| Compound | System | Method | Remark | Vertical charge transition level above the Si VBM (charge -1 → -2) [eV] | Energy gained by relaxing the defect in charge state -2 from the geometry of charge state -1 [eV] | Vertical charge transition level above the Si VBM (charge -2 → -1) [eV] | Energy gained by relaxing the defect in charge state -1 from the geometry of charge state -2 [eV] | Offset ΔQ of the potential energy minima in the configuration coordinate diagram, -1/-2 [amu^½ Å] |
|---|---|---|---|---|---|---|---|---|
| Si vacancy near the interface of a HfO2/SiO2 stack on Si(110) | 2.7 Å into the Si from interface 4, the lower (110) face of Si against SiO2, at a site bonded to 4 Si | HSE06 hybrid DFT | one site in one model; this method missed its lab check; includes rebonding | 1.45 | 0.36 | 0.78 | 0.32 | 4.1 |